Q: What does HSE06 hybrid DFT give for the point defect $\mathrm{Sr_{Au}}^{0}$ in Sr$_2$Au (I4/mcm) (24-site supercell)?
A: The D(E) averaged from about 0.4 eV below to about 0.4 eV above E$_F$ is 0.686 states/eV per atom.

Task: estimate the MS0 result for Ag substituting for Zn in LaZnIn (P63mc) (1 in 8).
Answer: D(E) averaged from about 0.4 eV below to about 0.4 eV above E$_F$ 0.515 states/eV per atom